We ran SOGGA on AlIn3Sb4 [R3m, #160] and found that its volume is 32.9 Å^3/atom.
When Cd3Hg2S8Zn3 [P3m1, #156] (biaxially strained by -3% in the (0001) plane) is calculated with DFT (r2SCAN), the lowest q = 0 optical phonon frequency ν_opt (minus sign if imaginary) is 14.86 cm-1.
When Mg2GeO4 [Imma] (-1% uniaxial strain along [001]) is calculated with r2SCAN+D3(BJ), the theoretical smallest direct gap is 3.872 eV. As measured, Mg2GeO4 (spinel, Fd-3m) has an optical gap of 5.1 eV (film, spectroscopic ellipsometry).
We ran hybrid DFT (HSE06) on Ga2In5N7 [I-4m2, #119] and found that its theoretical bandgap is 0.95 eV.
When Sc2ZrMg [Pmmm] is calculated with hybrid DFT (HSE06), the theoretical bandgap is 0.00 eV.
When CsH4TlZn [I4mm, #107] is calculated with DSH, the theoretical bandgap is 2.73 eV.
We ran DFT (r2SCAN) on AlMnSi [P42/mmc, #131] (remark: doubtful) and found that its lowest q = 0 optical phonon frequency ν_opt (minus sign if imaginary) is 68.99 cm-1.
We ran DFT-PBEsol on CGa3N3Sn [Pm, #6] and found that its electron band mass is 0.13 m0.